crystal & system & functional & remark & decadic logarithm of the uptake rate ratio r(Ru(0001))/r(SiOCH) at 150 °C & decadic logarithm of the uptake rate ratio r(Ru(0001))/r(SiOCH) at 250 °C & decadic logarithm of the uptake rate ratio r(Ru(0001))/r(SiOCH) at 350 °C \\
\hline
bare Ru(0001) vs. methylated amorphous SiO$_{2}$ standing in for SiOCH, σ(Si-CH$_{3}$) = 2.8 nm⁻², σ(OH) = 1.4 nm⁻² & initial uptake of (2,4-dimethylpentadienyl)(ethylcyclopentadienyl)ruthenium after the inhibitor bis(dimethylamino)dimethylsilane (100 Pa; a full layer wherever it stays), p$_{precursor}$ = 10 Pa & transition-state theory on r²SCAN+rVV10 (no better than guessing on published processes) & this method missed its lab check on sticking probabilities; first steps on ideal surfaces, not a film's selectivity; one patch of a glass that a learned potential made; the slab may have a lower form; this approach missed its lab check on selectivity; uptake on Ru(0001) may be too high; uptake on SiOCH is rough & 14.6 & 10.8 & 8.8 \\